HISS run on monoclinic Ga2O3, C(O)-V(O) associate, on the O site with 3 Ga neighbours at a mean 1.91 Å and the O site with 4 Ga neighbours at a mean 2.01 Å, net spin 0 μB at charge 0 and 1 μB at charge -1 (remark: one charge is never the lowest (negative U); one vibration describes it poorly; from an extrapolated curve; such values missed their lab check) finished: dimensionless Huang–Rhys coupling constant S for the defect relaxing in charge state -1 from its charge 0 geometry = 100
r2SCAN run on ZrN [Fm-3m], in tension along [110], other stresses relaxed (remark: past the first instability in r2SCAN) finished: tensile Cauchy stress σ at a strain of 37.5% = 45.8 GPa, tensile Cauchy stress σ at a strain of 40% = 45.6 GPa, tensile Cauchy stress σ at a strain of 42.5% = 45.0 GPa, tensile Cauchy stress σ at a strain of 45% = 44.1 GPa
binary-encounter-Bethe (BEB) theory on G0W0 levels//ωB97X-D3(BJ) run on gaseous HfCpF2, name: (cyclopentadienyl)difluorohafnium (remark: not checked against measurements) finished: total electron ionization (EI) cross-section maximum = 18.0 Å², peak position of the electron-impact ionization cross section = 80 eV
r2SCAN+rVV10 run on layered hexagonal (held flat) Zn0.67Mg0.33O with Si on 4.17% of the cation sites and compensating vacancies on 4.17% of the cation sites, stress-free, one quasi-random Zn28Mg16Si2O48 cell finished: volume per cation site = 21.86 Å3, axial ratio c/a = 1.261
binary-encounter-Bethe (BEB) theory on Hartree-Fock orbitals with an ωB97M-V threshold run on gaseous Pt(C2Me2)(CO)2, name: (2-butyne)dicarbonylplatinum (remark: not checked against measurements) finished: total electron ionization (EI) cross-section maximum = 20.2 Å², peak position of the electron-impact ionization cross section = 82 eV
HSE06 on r2SCAN geometries run on amorphous In-Ga oxide (In:Ga = 1:2), Ga atom (bonded to 4 O; 3.63 Å from the defect) at an O vacancy holding one H (charge -1; as H on metal; the missing O was bonded to 2 In and 1 Ga; nearest metals In at 1.9 Å, In at 1.9 Å, Ga at 1.9 Å, In at 3.3 Å and Ga at 3.5 Å) (remark: such values missed their lab check; a learned potential made the glass; metals trap two of the electrons, and in HSE06 such forms are almost never as stable as charge +1; the sign means little, as η is near 1) finished: ⁷¹Ga quadrupole coupling constant (C_Q) = -8.4 MHz
HSE06 at r2SCAN's lattice run on 4H-SiC, O(C)-Sc(Si) associate, 4H polytype, charge -1, Cs symmetry, atom: the defect's O, with 2 Si and 1 Sc as neighbours finished: ωE (stiffest axis, all other atoms clamped) = 787 cm-1
HSE06 on r2SCAN geometries run on amorphous 10:1:1 indium-gallium-zinc oxide, O atom (bonded to 2 In and 1 Zn; 3.46 Å from the defect) at an O vacancy holding two H (charge 0; as two H on metals; the missing O was bonded to 2 In and 1 Ga; nearest metals In at 1.8 Å, In at 2.1 Å, Ga at 2.9 Å, In at 3.2 Å and In at 3.5 Å) (remark: such values missed their lab check; a learned potential made the glass) finished: ¹⁷O C_Q = 4.46 MHz
ωB97M-V//ωB97X-D3(BJ) run on gaseous CoCl(thf), name: chloro(tetrahydrofuran)cobalt (remark: not checked against measurements) finished: AEA (anion consists of loosely bound fragments) = 0.34 eV
HSE06 run on 2H-MoS2 [P63/mmc], Gd on Mo's site (remark: not converged with the cell's size; not checked against measurements; 4f levels left out) finished: double acceptor level (−1/−2) below Ec = 0.50 eV
PBEsol on r2SCAN+rVV10 geometries run on anatase-phase TiO2/SiO2 superlattice with (100) interfaces, 2 and 2 cation planes in turn, stress-free, space group P2/m, the ideal anatase cell's axes (remark: not checked against measurements) finished: average a-axis dynamical effective charge of titanium = 4.30 e, average Z*bb(Ti) = 6.40 e, average Born effective charge of Ti along the c axis = 4.97 e, average a-axis dynamical effective charge of silicon = 4.43 e, average Z*bb(Si) = 4.00 e, average Born effective charge of Si along the c axis = 3.90 e
ωB97M-V/C-PCM//B3LYP-D4 run on Si–N bond cleavage by aqueous OH⁻ in the silicon nitride cluster model Si(NH2)2(OH)-NHSiH3, 2 further explicit waters, etchant at 1 mol/L, associative path (remark: this method missed its lab check; the change with temperature is unreliable; ωB97M-V's Si-N barriers are far below those from measured etch rates) finished: log10(k_Eyring/s⁻¹) per bond at 80 °C with 1 mol/L etchant = 3.8
r2SCAN+rVV10 run on clean rutile SnO2(110) surface, reaction Sn(acnac)2* + Hacnac(g) → Sn(acnac)3* + H* (on O) (acnac = 4-iminopent-2-en-2-olate) at a top Sn atom (originally bonded to 5 O), 1.29 nm² cell (remark: not checked against measurements; a state may be metastable; crowded by its periodic images; sensitive to the slab's thickness) finished: reaction energy of the ligand's uptake = -1.47 eV
LDA on r2SCAN+rVV10 geometries run on short-circuited metal-insulator-metal stack (metal: Ta(111), insulator: wurtzite Al0.86B0.14N(0001)), 8 cation planes thick, ordered alloy with zigzag chains of the rarer cation, bcc Ta strained to fit the film, single domain (remark: the same calculation in HSE06 missed its lab check; an electrode reconstructed; an interface reacted) finished: n-type Schottky barrier with polarisation pointing away from the interface = 2.01 eV, electron barrier Φe at the interface with positive bound polarization charge = 1.65 eV, hole injection barrier at the electrode from which the polarization points away = 2.49 eV, φBp at the interface where P points from the film into the electrode = 2.86 eV
PBEsol ΔSCF on r2SCAN+rVV10 geometries run on F-terminated monoclinic HfO2(001) (7.6 bridging F/nm²), N atom (bonded to 2 C and Hf) of intact adsorbed HfCp(NMe2)3, coverage 0.95 per nm² (remark: not checked against measurements; one of several forms of this termination; the surface is metastable, as it has a lower form) finished: nitrogen 1s core-electron binding-energy shift relative to N bonded to 2 C and Hf in gaseous HfCp(NMe2)3, averaged over 3 such atoms = 0.50 eV
rev-vdW-DF2 run on reaction Ni(iPr-amd)2* → Ni(iPr-amd)* + iPr-amd* on Ni/Si-terminated NiSi(111) precovered with 3.9 I per nm², 1.54 nm² cell, iPr-amd: N,N'-diisopropylacetamidinate (remark: this method missed its lab check on clean surfaces' barriers; the surface itself rearranges; the layer rearranges into a higher form than its reference, and a lower one may exist; close to its periodic image, so may depend on the cell's size; the path may rise further; a lower path may have been missed; getting through the layer probably has a higher barrier; only an estimate, as no saddle converged) finished: forward activation barrier from the adsorbed reactant = 0.41 eV, Ea,app (from the gas-phase reactant) = -1.02 eV
CCSD(T)//ωB97X-D3(BJ) run on the gas-phase abstraction ZrF4 + SiCl3 → ZrF3 + SiCl3F (remark: the same calculation in ωB97M-V missed its lab check on transition metals' reaction enthalpies) finished: enthalpy of reaction at 298 K = 5.2 kJ/mol
HSE06 run on sphalerite (ZnS), Ti(i) (remark: a lower state may be missing; a further charge may be stable; this method missed its lab check) finished: lower limit of the stable charge states = 0.00 e
r2SCAN + one-dimensional multiphonon theory with HSE06 coupling run on sinoite (Si2N2O), substitutional vanadium impurity at the Si site, net spin 2 μB at charge -1 and 3 μB at charge -2 (remark: one charge would lose its carrier to a band; the carrier changes its orbital on the way; such values missed their lab check badly, and real capture can be far faster) finished: electron capture cross-section σn at room temperature via direct multiphonon emission, defect charge q = -1 before capture = 8.2e-24 cm²
DD-r2SCAN run on rhombohedral LaAlO3 [R-3c], Sb on Al's site, net spin 0 μB at charge +2 and 1 μB at charge +1 (remark: one charge is never the lowest (negative U); such values missed their lab check) finished: ΔE_rel at q = +2, initial geometry q = +1 = 1.73 eV, dimensionless Huang–Rhys coupling constant S for the defect relaxing in charge state +2 from its charge +1 geometry = 24, accepting-mode phonon energy ħΩ for charge state +2, along the +2/+1 configuration coordinate = 70 meV, accepting-mode phonon energy ħΩ for charge state +1, along the +2/+1 configuration coordinate = 66 meV, luminescence band width at 0 K for capture of a hole by the defect with charge +1 = 0.78 eV
ωB97M-V//r2SCAN+rVV10 with a CCSD(T) cluster correction run on 2×1-reconstructed Ge(100) with SH and H sharing each dimer and no alternation of the SH side along the row, reaction S-H* + Si2Cl6 → S-Si(SiCl3)Cl2* + HCl (first ligand exchange; SiCl3 = trichlorosilyl), 1.28 nm² cell (remark: not checked against measurements) finished: E_ads before reaction (negative = bound) = -0.48 eV, E_rxn (separated products vs. separated reactants) = 0.08 eV, reaction energy excluding product desorption (separated reactants to adsorbed products) = 0.10 eV, energy of desorption of the gaseous product = -0.02 eV
RPBE ΔSCF on r2SCAN+rVV10 geometries run on bare cubic TaN(100), distorted, C atom (bonded to H and 2 C, and to Ta of the surface; C-C 1.39 to 1.52 Å, C-surface Ta 2.47 Å) of intact adsorbed Ru(EtCp)2, coverage 0.65 per nm² (remark: its lab check passed, but had no case like this; the thin slab distorts; the surface is metastable, as it has a lower form; a lower magnetic state wasn't used; partly dissociated, with a bond stretched by over 18%; the slab is probably too thin, so it may be 0.4 eV off; a bond of the surface opens) finished: EB(C 1s) (EF = 0, calibrated to one experimental line) = 283.98 eV
r2SCAN on HSE06 geometries run on ZnO, Mo(Zn), charge +2, spin 1, about C3v symmetry, nucleus: O with 4 Zn at 1.92 to 1.99 Å, 4.35 Å from the atom with the most spin, mean of 6 alike (remark: in a test radical the isotropic part was over 25% off the all-electron value) finished: ¹⁷O isotropic hyperfine coupling constant = -1.38 MHz, ¹⁷O anisotropic hfi parameter (A∥ − a)/2 = -0.27 MHz
r2SCAN run on A-La2O3, Si(La)-H(i) associate, charge -2, C1 symmetry, local vibrational mode: the 2nd highest of 5 (remark: the structure may be metastable in r2SCAN) finished: Δω_harm (¹⁶O → ¹⁸O at an O site 1.71 Å from the defect Si) = -1.1 cm-1